Calculations on Rb$_{2}$MgBr$_{4}$ (I4/mmm) with r2SCAN+rVV10 yield an E_above_hull of 8 meV/atom, an energy of cohesion of 3.23 eV per atom and a D$_{calc}$ of 3.66 g/cc.
Calculations on TbAuGe (P6$_{3}$mc) with r2SCAN meta-GGA yield a C$_{abs}$/V of a small sphere in water (400–700 nm) of 12 μm²/μm³ and a C$_{abs}$/V of a small sphere in water (700–1350 nm) of 1.8 μm²/μm³.
With r2SCAN meta-GGA, we obtain for Ba2Ca2Mg3 (Cmmm) a distance between the nearest calcium and magnesium atoms of 3.44 Å and a distance between the nearest barium and magnesium atoms of 3.75 Å.
Calculations on RaSrInSbO$_{6}$ (F$\bar{4}$3m) with r2SCAN meta-GGA yield a distance between the nearest antimony and oxygen atoms of 1.99 Å, a distance between the nearest indium and oxygen atoms of 2.15 Å, a distance between the nearest radium and oxygen atoms of 2.93 Å and a distance between the nearest strontium and oxygen atoms of 2.93 Å.
Calculations on Ba$_{2}$Ta$_{2}$O$_{7}$ (C2/m) with r2SCAN meta-GGA yield a Ta NQCC (absolute value) of 1102 MHz and a highest zero-field quadrupole resonance frequency of the Ta nuclei of 235 MHz.
With r2SCAN meta-GGA, we obtain for Y6ScIn2 (C2/m) a bulk modulus K of 50 GPa.
With r2SCAN meta-GGA, we obtain for Mg2RhIn (P4/mmm) a Rh 4d partial density of states at the Fermi level per eV per Rh atom of 0.40, an In 5s partial density of states at the Fermi level per eV per In atom of 0.091 and an In 5p partial density of states at the Fermi level per eV per In atom of 0.43.
Calculations on CuGe$_{3}$Se$_{4}$ (Pmn2$_{1}$) with r2SCAN meta-GGA yield a Bader volume averaged over Cu sites of 14.9 Å3, a Bader volume averaged over Ge sites of 19.4 Å3 and a Bader volume averaged over Se sites of 27.6 Å3.
Calculations on YNiGe$_{2}$ (Cmcm) with r2SCAN meta-GGA yield a Re(ε) at 633 nm of 1.7 and an imaginary relative permittivity (2nk) at 633 nm of 16.
With r2SCAN meta-GGA, we obtain for CaMg$_{5}$Pd$_{6}$ (P2/m) a distance between the nearest magnesium and palladium atoms of 2.71 Å and a distance between the nearest calcium and palladium atoms of 2.85 Å.
With r2SCAN meta-GGA, we obtain for YbIn2S4 (Cccm) an average Yb Bader charge of 1.62 e, an average In Bader charge of 1.32 e and an average S Bader charge of -1.06 e.
With HSE06 hybrid DFT, we obtain for C4H10N14O3 (P-1) a calculated smallest direct gap of 3.56 eV and a calculated band gap with SOC of 3.47 eV.